A Sc-on-Y substitution (Sc_Y) in YZr4Ru5 in P4/mmm (1 in 4) was studied in r²SCAN+D3(BJ), where its DOS within ~0.4 eV of EF equals 0.282 states/eV per atom.
N substituting for O (next to 1 Cu) in Ba2CuO3 in Immm (6.67% N) was studied in HSE06 hybrid DFT, where its DOS within ~0.4 eV of EF equals 0.068 states/eV per atom.
Within r²SCAN+D3(BJ), TiPt4Se10 in P-3m1 is found to have a DOS within ~0.4 eV of EF of 0.220 states/eV per atom.
A Cu-on-Co substitution (Cu_Co) in ZrCoZn4 in Pmma (12.5% Cu) was studied in r²SCAN+rVV10, where its DOS within ~0.4 eV of EF equals 0.465 states/eV per atom.
Mg3YCu8 in P1 was studied in r2SCAN meta-GGA, where its DOS within ~0.4 eV of EF equals 0.443 states/eV per atom.
AlB2-type tantalum diboride was studied in TPSS, where its DOS within ~0.4 eV of EF equals 0.317 states/eV per atom.
A Mo-on-Cu substitution (Mo_Cu) in SrCuO2 in Cmcm (1 in 8) was studied in r2SCAN meta-GGA (remark: doubtful), where its DOS within ~0.4 eV of EF equals 0.121 states/eV per atom and its maximum spin magnetic moment on a single atom equals 0.508 μB.
A H-on-N substitution (H_N) in Zr3GaN in Cmcm (1 in 6) was studied in r2SCAN meta-GGA, where its DOS within ~0.4 eV of EF equals 0.600 states/eV per atom.
Within r2SCAN meta-GGA, a neutral Pd vacancy (site 1 of 4) in HfZr2Pd4As4 in P1 (33-atom cell) is found to have a DOS within ~0.4 eV of EF of 0.223 states/eV per atom.
Within r2SCAN meta-GGA, a Zn-on-Co substitution (Zn_Co) (next to 4 Co and 8 Ni) in Co3Ni8 in C2/m (11.1% Zn) is found to have a DOS within ~0.4 eV of EF of 0.973 states/eV per atom, a spin polarisation near the Fermi level of -71.32 %, a net spin magnetic moment per cell of 31.7 μB and a maximum spin magnetic moment on a single atom of 1.988 μB.
Within r2SCAN meta-GGA, a Ge-on-Si substitution (Ge_Si) (5-fold site) in La2AuCu4Si3 in C222 (1 in 9) is found to have a DOS within ~0.4 eV of EF of 0.395 states/eV per atom.
YAg2Si2 in I4/mmm was studied in vdW-DF2, where its DOS within ~0.4 eV of EF equals 0.244 states/eV per atom.
Ge substituting for Al (next to 1 N) in Ga2Al3N3P2 in R3m (1 in 12) was studied in r²SCAN+D3(BJ)-ATM, where its DOS within ~0.4 eV of EF equals 0.092 states/eV per atom.
Hg substituting for Au in Au3Cu in Pm-3m (16.7% Hg) was studied in DFT-LDA, where its DOS within ~0.4 eV of EF equals 0.285 states/eV per atom.
Within DFT (PBEsol), a neutral Se vacancy in Ag2SbTe2Se in Cm (36-atom cell) (remark: doubtful: the average over energy may be far from the value at the Fermi level itself, and can even change the other way) is found to have a DOS within ~0.4 eV of EF of 0.494 states/eV per atom.
A neutral Ba monovacancy (V_Ba) (site 2 of 2) in Ba3YHf2O9 in P-3m1 (30-atom cell) was studied in DFT (PBEsol), where its DOS within ~0.4 eV of EF equals 0.874 states/eV per atom.
A neutral Al monovacancy (V_Al) (site 5 of 5) in Mo2NiAl9 in P1 (36-atom cell) was studied in r2SCAN meta-GGA (remark: doubtful: the average over energy may be far from the value at the Fermi level itself, and can even change the other way), where its DOS within ~0.4 eV of EF equals 0.528 states/eV per atom.
A Cu-on-Co substitution (Cu_Co) (16-fold site) in ZrCo5 in F-43m (1 in 20) was studied in r2SCAN meta-GGA, where its DOS within ~0.4 eV of EF equals 0.994 states/eV per atom, its spin polarisation near the Fermi level equals -61.15 %, its net spin magnetic moment per cell equals 28.04 μB and its maximum spin magnetic moment on a single atom equals 1.893 μB.
Cd substituting for Bi in La2BiO2 in I4/mmm (1 in 5) was studied in r2SCAN meta-GGA, where its DOS within ~0.4 eV of EF equals 0.211 states/eV per atom.
Within HSE06 hybrid DFT, a neutral Rh monovacancy (V_Rh) (11-fold site) in HfRh6Ge3P in P-6m2 (33-atom cell) is found to have a DOS within ~0.4 eV of EF of 0.311 states/eV per atom.
ZrTa7C4 in P3m1 was studied in HSEsol, where its DOS within ~0.4 eV of EF equals 0.238 states/eV per atom.
Sc4Ru2NiGa in R-3m was studied in HSE06 hybrid DFT, where its DOS within ~0.4 eV of EF equals 0.379 states/eV per atom.
A neutral La interstitial (La_i) in CaLaNi4Ge2 in P-6m2 (32-atom cell) was studied in HISS, where its DOS within ~0.4 eV of EF equals 0.485 states/eV per atom.
A Li-on-Mo substitution (Li_Mo) in MoAl5 in R-3c (1 in 8) was studied in r2SCAN meta-GGA, where its DOS within ~0.4 eV of EF equals 0.278 states/eV per atom.